Calculations on a R-3m NaInSe2(11-20)/R-3m RbErS2(10-14) heterostructure, fit 3 with r2SCAN+rVV10 with HSE06 band edges (remark: 4f levels left out) yield a valence band step from RbErS2 to NaInSe2 of -0.173 eV and a conduction band step from RbErS2 to NaInSe2 of -1.55 eV.
Calculations on a R-3m Sb2Te3(0001)/Pnnm OsSb2(010) heterostructure with r2SCAN+rVV10 with HSE06 band edges yield a valence band step from OsSb2 to Sb2Te3 of 0.609 eV and a conduction band step from OsSb2 to Sb2Te3 of -0.0638 eV.
With r2SCAN+rVV10 with HSE06 band edges, we obtain for a Fm-3m PbS(100)/R-3m TlBiS2(10-14) heterostructure a valence band step from TlBiS2 to PbS of 0.0509 eV and a conduction band step from TlBiS2 to PbS of 0.0976 eV.
Calculations on a Fm-3m RbCl(100)/P-42_1m AgYTe2(001) heterostructure, fit 2 with r2SCAN+rVV10 with HSE06 band edges yield a valence band step from AgYTe2 to RbCl of -3.24 eV and a conduction band step from AgYTe2 to RbCl of 1.62 eV.
With r2SCAN+rVV10 with HSE06 band edges, we obtain for a R-3c Al2O3(0001)/P2_1 Te2O5(10-1) heterostructure a valence band step from Te2O5 to Al2O3 of 0.253 eV and a conduction band step from Te2O5 to Al2O3 of 5.11 eV.
Calculations on a P-3m1 La2O3(0001)/P2_1/c La2Si2O7(001) heterostructure with r2SCAN+rVV10 with HSE06 band edges yield a valence band step from La2Si2O7 to La2O3 of 0.829 eV and a conduction band step from La2Si2O7 to La2O3 of -0.845 eV.
Calculations on Fm-3m NaCl(100) on Pbca PdSe2(001) with r2SCAN+rVV10 with HSE06 band edges yield a valence band step from PdSe2 to NaCl of -2.58 eV.
Calculations on F-43m ZnS(111)A on P-3m1 ZrS2(0001) with r2SCAN+rVV10 with HSE06 band edges yield a valence band step from ZrS2 to ZnS of 0.706 eV and a conduction band step from ZrS2 to ZnS of 2.44 eV.
With r2SCAN+rVV10 with HSE06 band edges, we obtain for a P-3m1 MgBr2(0001)/P6_3/mmc InGaO3(0001) heterostructure a valence band step from InGaO3 to MgBr2 of -0.0345 eV and a conduction band step from InGaO3 to MgBr2 of 2.13 eV.
With r2SCAN+rVV10 with HSE06 band edges, we obtain for a R-3c Al2O3(01-12)/P4_2/mmc PtS(001) heterostructure, fit 3 a valence band step from PtS to Al2O3 of -1.46 eV and a conduction band step from PtS to Al2O3 of 5.17 eV.
Calculations on a P-3m1 Nd2O3(0001)/Cmce P(010) heterostructure with r2SCAN+rVV10 with HSE06 band edges (remark: 4f levels left out) yield a valence band step from P to Nd2O3 of -2.19 eV and a conduction band step from P to Nd2O3 of 2.69 eV.
Calculations on a Fm-3m Na2O(110)/Fm-3m BaO(100) heterostructure, fit 2 with r2SCAN+rVV10 with HSE06 band edges yield a valence band step from BaO to Na2O of -0.288 eV and a conduction band step from BaO to Na2O of 0.0776 eV.